First-principles data

cubic elemental silicon in Fd-3m, Fe interstitial at the 30° Shockley partial dislocation, Burgers vector 1/6⟨112⟩, line along ⟨110⟩, glide plane (111), core structure: glide set, with its core atoms paired along the line, one defect per 15.4 Å of line; HSE06 on r2SCAN geometries (remark: the same calculation in r2SCAN missed its lab check; for the charge and state that HSE06 prefers); dislocation binding energy of the defect with charge +1, positive if attractive: 0.11 eV; dislocation binding energy of the defect with charge 0, positive if attractive: 0.24 eV